According to LAK on r2SCAN geometries, a Ga atom (bonded to 4 O; 3.65 Å from the defect) at an O vacancy (charge 0; the missing O was bonded to 1 Ga and 2 Zn; nearest metals Ga at 1.5 Å, Zn at 1.7 Å, Zn at 2.8 Å, In at 3.1 Å and Ga at 3.6 Å) in amorphous InGaZnO4 of low density (4.75 g/cm³) (remark: such values missed their lab check; a learned potential made the glass) has a C_Q(⁷¹Ga) of 20.1 MHz.
According to HSE06 on r2SCAN geometries, a Ga atom (bonded to 4 O; 1.57 Å from the defect) at an O vacancy holding one H (charge -1; as H on metal; the missing O was bonded to 3 Ga; nearest metals Ga at 1.3 Å, Ga at 1.6 Å, Ga at 2.6 Å, Ga at 3.5 Å and Ga at 3.5 Å) in amorphous-phase Ga<sub>2</sub>O<sub>3</sub> (remark: such values missed their lab check; a learned potential made the glass; metals trap two of the electrons, and in HSE06 such forms are almost never as stable as charge +1) has a C_Q(⁷¹Ga) of 23.0 MHz.